Computed values

crystal	space group	theory	result
skutterudite Co4LaSb12	-	r2SCAN meta-GGA	μ0M 0.090 T; spin polarization at the Fermi level 96 %
Co2In3Sc3Zn	P-6	r2SCAN meta-GGA	μ0M 0.055 T; spin polarization at the Fermi level -20 %
MnPt2Zn6	C2/m	r2SCAN meta-GGA	μ0M 0.39 T; spin polarization at the Fermi level 7 %
RbTe3UZn	P2_1/m	r2SCAN+rVV10	μ0M 0.16 T
HfMn10Si2	Cmcm	r2SCAN meta-GGA	μ0M 0.27 T; spin polarization at the Fermi level 19 %
Am2CsLiO4	Cmcm	r2SCAN meta-GGA	μ0M 1.07 T; spin polarization at the Fermi level 100 %
Ba8P5Se	I-4	r2SCAN+rVV10	μ0M 0.018 T; spin polarization at the Fermi level -47 %
LaNiRhSi2	I-4m2	r2SCAN meta-GGA	μ0M 0.13 T; spin polarization at the Fermi level 6 %
BiFeCr2O8	C2/m	r2SCAN+U	μ0M 0.090 T
NbMn2Rh3	Cmmm	r2SCAN meta-GGA	μ0M 1.28 T; spin polarization at the Fermi level 34 %
LiMg14MnO16	Pmmm	r2SCAN+U	μ0M 0.16 T
As2La3	P-3m1	r2SCAN+rVV10	μ0M 0.037 T; spin polarization at the Fermi level -39 %
CaSc5In3	P63/mcm	r2SCAN meta-GGA	μ0M 0.099 T; spin polarization at the Fermi level 75 %
F6Fr3Np	C2/m	r2SCAN+U	μ0M 0.17 T
KV2(PO4)3	Cc	r2SCAN+U	μ0M 0.10 T
Br6CrIn2Rb	P2_1/c	r2SCAN+U+rVV10	μ0M 0.11 T
Cs2KSb2	C2/c	r2SCAN+rVV10	μ0M 0.049 T; spin polarization at the Fermi level -99 %
Cr2MgO9P2	Pnma	r2SCAN+U	μ0M 0.45 T
Fe2NiV	P4/mmm	r2SCAN meta-GGA	μ0M 0.71 T; spin polarization at the Fermi level -88 %
Co2NbRh	P4/mmm	r2SCAN meta-GGA	μ0M 0.40 T; spin polarization at the Fermi level -87 %
C18H14Cl2CoN4	Pc	r2SCAN+rVV10	μ0M 0.080 T
BiCu3Ni4O12	Im-3	r2SCAN+U	μ0M 0.25 T; spin polarization at the Fermi level 99 %
Cl6Li2NaU	R3	r2SCAN+U	μ0M 0.15 T
Br6CaMnNa	P312	r2SCAN+U+rVV10	μ0M 0.18 T; spin polarization at the Fermi level 100 %
V6Mn7	R-3m	r2SCAN meta-GGA	μ0M 0.45 T; spin polarization at the Fermi level 17 %
F5KNbORb2	I4mm	r2SCAN meta-GGA	μ0M 0.062 T
NiPt4V	Cmmm	r2SCAN meta-GGA	μ0M 0.14 T; spin polarization at the Fermi level -40 %
CoGaRhV	F-43m	r2SCAN meta-GGA	μ0M 0.45 T; spin polarization at the Fermi level 99 %
Cs3Pu2Se6Th	C2/m	r2SCAN+rVV10	μ0M 0.31 T; spin polarization at the Fermi level 100 %
CuNiPt2	I4/mmm	r2SCAN meta-GGA	μ0M 0.36 T; spin polarization at the Fermi level -47 %
Tl2Co3RuF12	C2/m	r2SCAN+U	μ0M 0.040 T
Al2MnTi5	I4/mmm	r2SCAN meta-GGA	μ0M 0.19 T; spin polarization at the Fermi level 23 %